HfZr2Ag (space group P4/mmm), (110) surface, 4.4 Å film by SevenNet-0 (machine-learned potential) -> surface energy σ 1.3 J/m²
Zr₂AlSi₂, (100)-oriented film, ca. 8 Å thick, in the ordered crystal's own setting by N12-SX -> E_vac − EF 4.1 eV
Ba₃RuO₅ (space group Immm, no. 71) by DFT-HSE06 -> largest local spin magnetic moment μ_spin 0.270 μB
CaMnIn₄S₈ (space group R3m, no. 160) by DFT-HSE06 (remark: not the ground state) -> mean density of states in a window of roughly ±0.4 eV centred on EF 0.015 states/eV per atom, largest local spin magnetic moment μ_spin 4.555 μB
Co2PtNi (space group P4/mmm), neutral N interstitial, 32-atom cell by DFT-HSE06 -> net spin magnetic moment per cell 42.55 μB, largest local spin magnetic moment μ_spin 2.254 μB
(110)-oriented PdAgZnIn surface (space group F4̄3m, no. 216), thickness t = 9.0 Å by GAM -> calculated E_gap 0.0 eV
L11 PtCu (space group R-3m), Al substituting for Cu, 1 in 16 by DFT-HSE06 -> mean density of states in a window of roughly ±0.4 eV centred on EF 0.346 states/eV per atom
MoSCl₃ (space group P1̄, no. 2), As_S center, 1 of 8 replaced by r2SCAN+D3(BJ) -> substitutional energy 0.8 eV
MnGa2S3Te (space group P1), neutral Ga-on-Te antisite, 35-atom cell by DFT-HSE06 -> calculated widest DOS gap near the Fermi level EF 1.494 eV, calculated gap between the highest occupied and lowest unoccupied levels 1.494 eV, net spin magnetic moment per cell 24 μB, largest local spin magnetic moment μ_spin 4.466 μB
AgGa₃Al (space group P6₃mc, no. 186), Va_Ga× center (next to 3 Ag and 9 Ga), 40-atom host supercell, chemical potentials taken from the elemental phases by DFT-PBEsol (remark: doubtful) -> ΔEf 0.5 eV
(001)-oriented titanium(II) telluride surface (space group Pnma, no. 62), thickness t = 10.0 Å by DFT-r2SCAN -> surface energy σ 0.8 J/m²
Ti₃Mo₂Ni (space group P4/mmm, no. 123), Va_Ni× center, 24-atom host supercell, chemical potentials taken from the elemental phases by DFT-HSE06 (remark: doubtful: it includes the strain energy of another functional's geometry) -> ΔEf 2.3 eV
Fe₂AlGe (space group Pm3̄m, no. 221), Pb_Ge center (site 1 of 2), 1 of 8 replaced by r2SCAN+rVV10 (remark: doubtful: the cells may be in different spin or electronic states, so their differences needn't come from the stated change) -> mean density of states in a window of roughly ±0.4 eV centred on EF 0.965 states/eV per atom
ordered Hf₀.₇₅Ti₀.₂₅Se₂, two-dimensional (2D) nanosheet by DFT-PBEsol -> E_vac − E_VBM 5.3 eV
Pt₅Pd₂Zn (space group I4/mmm, no. 139), Au_Pt center (next to 8 Pt and 4 Zn), 1 of 25 replaced by r2SCAN+SOC (remark: doubtful: it includes the strain energy of another functional's geometry) -> substitutional energy 0.5 eV
Ti₂Al (space group P6̄2m, no. 189), Ti_Al× center, 36-atom simulation cell by AM05 -> mean density of states in a window of roughly ±0.4 eV centred on EF 0.870 states/eV per atom
Mn₅Al₈ (space group R3m, no. 160), Ge_Al center (next to 9 Al and 3 Mn), 1 of 16 replaced by SCAN+rVV10 (remark: doubtful) -> mean density of states in a window of roughly ±0.4 eV centred on EF 0.543 states/eV per atom, spin polarization around the Fermi energy -22.97 %, net spin magnetic moment per cell 15.78 μB, largest local spin magnetic moment μ_spin 2.682 μB
(101̄0)-oriented CdGa₂HfO₆ surface (space group P3̄m1, no. 164), thickness t = 5.9 Å by DFT-PBEsol -> surface energy σ 0.6 J/m²
ZrCo₂Ni₄, (101)-oriented film, about 11 Å thick, orientation given in the ordered crystal's axes, with gold in place of the outermost nickel by DFT-HSE06 -> calculated E_gap 0.0 eV
Hf₆Ta₂Si₂GeC (space group C2, no. 5) by MS2 (remark: doubtful: it includes the strain energy of another functional's geometry) -> formation energy referenced to the Aem2 phases of Hf₃TaSiGe and Hf₃TaSiC 55.44 meV atom⁻¹
gallium(II) selenide (space group P6̄m2, no. 187), Cd_Se center (site 2 of 2), 1 of 16 replaced by DFT-PBEsol (remark: doubtful: it includes the strain energy of another functional's geometry) -> substitutional energy 2.7 eV
WPt₃Cu₂ (space group P4/mmm, no. 123) by DFT (LDA) -> mean density of states in a window of roughly ±0.2 eV centred on EF 0.555 states/eV per atom
(112̄0)-oriented CrIr surface (space group P6̄m2, no. 187), thickness t = 12.0 Å by DFT-PBEsol -> surface energy σ 3.4 J/m²
Ta₅W (space group P4/mmm, no. 123) by r2SCAN+SOC -> mean density of states in a window of roughly ±0.2 eV centred on EF 1.094 states/eV per atom